Simulation summary

r2SCAN+rVV10 shifted to the HSE06 gap run on Mg3HgBr8 in #166 finished: refractive index at long wavelengths = 1.93, electronic permittivity = 3.73, refractive index at 589 nm = 1.98, birefringence at long wavelengths = 0.047, birefringence at 589 nm = 0.056, Abbe number = 22
r2SCAN+rVV10 shifted to the HSE06 gap run on C15H9ClO2 in #2 finished: refractive index at long wavelengths = 1.94, electronic permittivity = 3.77, refractive index at 589 nm = 2.08, birefringence at long wavelengths = 0.776, birefringence at 589 nm = 1.025, onset of direct absorption at 1 per μm = 3.25 eV
r2SCAN shifted to the HSE06 gap run on Sr2Np2O7 in P21/m finished: refractive index at long wavelengths = 2.00, electronic permittivity = 4.01, refractive index at 589 nm = 2.06, birefringence at long wavelengths = 0.120, birefringence at 589 nm = 0.095, Abbe number = 17
r2SCAN+rVV10 shifted to the HSE06 gap run on orthorhombic HgO finished: refractive index at long wavelengths = 2.33, electronic permittivity = 5.45, refractive index at 589 nm = 2.45, birefringence at long wavelengths = 0.348, birefringence at 589 nm = 0.361, onset of direct absorption at 1 per μm = 2.93 eV [expt.: refractive index = 2.5 (293 K), size of the birefringence = 0.28 (montroydite, at 671 nm, greatest minus least index, Li light)]
r2SCAN+rVV10 shifted to the HSE06 gap run on CeBr2Cl2 in #13 finished: refractive index at long wavelengths = 2.07, electronic permittivity = 4.30, refractive index at 589 nm = 2.46, birefringence at long wavelengths = 0.290, birefringence at 589 nm = 0.571, onset of direct absorption at 1 per μm = 2.24 eV
r2SCAN shifted to the HSE06 gap run on LuB6O9(OH)3 in #161 finished: refractive index at long wavelengths = 1.60, electronic permittivity = 2.55, refractive index at 589 nm = 1.61, birefringence at long wavelengths = 0.028, birefringence at 589 nm = 0.029, Abbe number = 87
r2SCAN shifted to the HSE06 gap run on K3Bi3SnO8 in R-3m finished: refractive index at long wavelengths = 2.11, electronic permittivity = 4.47, refractive index at 589 nm = 2.21, birefringence at long wavelengths = 0.203, birefringence at 589 nm = 0.227, onset of direct absorption at 1 per μm = 3.39 eV
r2SCAN+rVV10 shifted to the HSE06 gap run on C2H8NBr in #11 finished: refractive index at long wavelengths = 1.65, electronic permittivity = 2.73, refractive index at 589 nm = 1.67, birefringence at long wavelengths = 0.053, birefringence at 589 nm = 0.057, Abbe number = 47